Calculated properties

| compound | space group | method | remark | volume [Å³/atom] |
|---|---|---|---|---|
| La2YSc | Pmmm | PBEsol | doubtful: it relaxed to a cell whose proportions differ from the given one's by over 8% | 30.6 |